Q: What does r2SCAN give for interstitial O in amorphous In-Ga-Zn oxide (In:Ga:Zn = 1:3:6) (at a site where it rests at charge 0 as a peroxide ion, with O bonded to Zn at 2.04 Å, In at 2.27 Å, Zn at 2.34 Å, and O bonded to Zn at 1.99 Å, Zn at 2.12 Å, Fermi level at the conduction band minimum, against ½O2) (remark: a learned potential made the glass; not checked against measurements, and a related check on crystals missed; a single hole may be bound too weakly; one site in one model)?
A: The E_form, charge state -1 is -0.11 eV.